When RuPtO4 (space group No. 65) ((001) biaxial strain, ε∥ = +2.4%, ε⊥ = 0) is calculated with SevenNet-0 (machine-learned potential), the lowest optical phonon at the zone centre (negative if imaginary) is 130.2 cm⁻¹.
We ran r2SCAN meta-GGA on Lu2Se3 (space group No. 11) and found that its lowest optical phonon at the zone centre (negative if imaginary) is 53.12 cm⁻¹.